{"compound": "AlZnV4C2", "space_group": "#187", "system": "(11-20) slab, 7.2 Å thick film", "method": "HSE06", "remark": "doubtful: it includes the strain energy of another functional's geometry", "surface energy [J/m2]": 2.89}
{"compound": "CuPd2Sc", "space_group": "#139", "system": "(100) slab, 4.0 Å thick film", "method": "MACE-MPA-0 (machine-learned potential)", "surface energy [J/m2]": 1.40}
{"compound": "epsilon-Ti2N", "space_group": "P42/mnm", "system": "(001) surface, 7.5 Å film", "method": "r²SCAN", "surface energy [J/m2]": 2.91}
{"compound": "Zr4TaC4", "space_group": "I4/m", "system": "(100) surface, 3.6 Å film", "method": "r²SCAN", "surface energy [J/m2]": 2.54}
{"compound": "Al3Cu2NiZr3", "space_group": "#189", "system": "(10-10) slab, 11.2 Å thick film", "method": "r²SCAN", "surface energy [J/m2]": 2.13}
{"compound": "CdGeO3 perovskite", "system": "(100) slab, 10.6 Å thick film", "method": "MACE-MPA-0 (machine-learned potential)", "remark": "doubtful: the cells may differ in a second way, such as a distortion that only some of them made, so their differences needn't come from the stated change", "surface energy [J/m2]": 0.59}
{"compound": "TiTa2Nb2", "space_group": "C2/m", "system": "(100) surface, 20.0 Å film", "method": "PBEsol", "surface energy [J/m2]": 2.87}
{"compound": "HgK2GeSe4", "space_group": "#121", "system": "(100) slab, 7.9 Å thick film", "method": "vdW-DF3-opt1", "remark": "doubtful: it includes the strain energy of another functional's geometry", "surface energy [J/m2]": 0.32}
{"compound": "KBH4", "space_group": "#137", "system": "(001) slab, 13.0 Å thick film", "method": "PBEsol+D3(BJ)", "remark": "doubtful: it includes the strain energy of another functional's geometry", "surface energy [J/m2]": 0.28}
{"compound": "ZnCuRhHf", "space_group": "#216", "system": "(110) slab, 6.6 Å thick film", "method": "SOGGA", "remark": "doubtful: it includes the strain energy of another functional's geometry", "surface energy [J/m2]": 1.89}
{"compound": "CuY6Se3S2", "space_group": "#12", "system": "(010) slab, 11.9 Å thick film", "method": "PET-OMat-S (machine-learned potential)", "surface energy [J/m2]": 0.84}
{"compound": "Nb2Sn3", "space_group": "Cmce", "system": "(110) surface, 11.2 Å film", "method": "WC", "remark": "doubtful: it includes the strain energy of another functional's geometry", "surface energy [J/m2]": 1.22}
{"compound": "AlCu2Ni", "space_group": "#139", "system": "(100) slab, 7.0 Å thick film", "method": "EAM (force field)", "surface energy [J/m2]": 1.49}
{"compound": "Al4CuPt", "space_group": "#12", "system": "(001) slab, 21.1 Å thick film", "method": "HSE06", "remark": "doubtful: it includes the strain energy of another functional's geometry", "surface energy [J/m2]": 1.87}
{"compound": "HgZn3STe3", "space_group": "Amm2", "system": "(010) surface, 17.0 Å film", "method": "r²SCAN", "surface energy [J/m2]": 0.34}
{"compound": "Ca4IrCu", "space_group": "C2/c", "system": "(001) surface, 8.0 Å film", "method": "HISS", "remark": "doubtful: it includes the strain energy of another functional's geometry", "surface energy [J/m2]": 0.68}
{"compound": "IrRu2Sc3", "space_group": "#164", "system": "(10-10) slab, 11.7 Å thick film", "method": "PBEsol", "surface energy [J/m2]": 2.33}
{"compound": "Cs2MnCl6", "space_group": "Fm-3m", "system": "(110) surface, 3.6 Å film", "method": "PBEsol", "surface energy [J/m2]": 0.13}
{"compound": "hexagonal SnTi3", "system": "(10-11) slab, 10.3 Å thick film", "method": "r²SCAN+SOC", "surface energy [J/m2]": 1.98}
{"compound": "NiPtSi", "space_group": "#129", "system": "(100) slab, 12.4 Å thick film", "method": "LDA", "remark": "doubtful: it includes the strain energy of another functional's geometry", "surface energy [J/m2]": 2.21}
{"compound": "Sn2ZnBa", "space_group": "#63", "system": "(001) slab, 7.1 Å thick film", "method": "HSE06", "remark": "doubtful: it includes the strain energy of another functional's geometry", "surface energy [J/m2]": 0.61}
{"compound": "BiKS2", "space_group": "#164", "system": "(10-10) slab, 14.0 Å thick film", "method": "TPSS", "remark": "doubtful: it includes the strain energy of another functional's geometry", "surface energy [J/m2]": 0.27}
{"compound": "Zr3GeO", "space_group": "#63", "system": "(110) slab, 10.1 Å thick film", "method": "PBEsol", "surface energy [J/m2]": 2.02}
{"compound": "ScSeS", "space_group": "#2", "system": "(100) slab, 7.4 Å thick film", "method": "AM05", "remark": "doubtful: it includes the strain energy of another functional's geometry", "surface energy [J/m2]": 0.68}